First-principles data

sapphire (aluminum(III) oxide), interstitial iron ($\mathrm{Fe_{i}}$), charge +3, spin 1/2, about Ci symmetry
functional: r2SCAN on HSE06 geometries
net spin on all the Al atoms: 0.00 electrons
net spin on all the Fe atoms: 0.93 electrons
net spin on all the O atoms: 0.06 electrons

aluminium nitride, aluminum-site vacancy (VAl), charge 0, spin 3/2, about C3v symmetry
functional: r2SCAN on HSE06 geometries
net spin on all the Al atoms: 0.01 electrons
net spin on all the N atoms: 3.00 electrons